Computed values

Crystal, Space group, Theory, Result
orthorhombic MnFePtNi₉, Amm2, GGA-PBEsol, density of electronic states g(E) within roughly 0.4 eV on either side of the Fermi level 1.167 states/eV per atom; spin polarization near E_F -33.97 %; maximum spin magnetic moment on a single atom 3.198 Bohr magnetons
bct Sn, I4/mmm, rVV10, density of electronic states g(E) within roughly 0.4 eV on either side of the Fermi level 0.575 states/eV per atom; energy relative to the β-Sn phase 19.27 meV per atom